formula; system; method; remark; binding energy E_b of the carbon 1s level with respect to the vacuum level of the surface without adsorbates (calibrated to one measured line) [eV]
non-crystalline SiO2 carrying 4.1 OH per nm² of surface; "C atom (in a molecule with no bond to the surface; bonded to 3 H and N; one of 6 alike) of intact adsorbed HfCp(NMe2)3, coverage 0.69 per nm²"; PBEsol ΔSCF on r2SCAN+rVV10 geometries; "its lab check passed, but had no case like this; one small patch, and a learned potential made the glass; the surface is metastable, as it has a lower form; at best metastable, as a reacted form is lower"; 290.85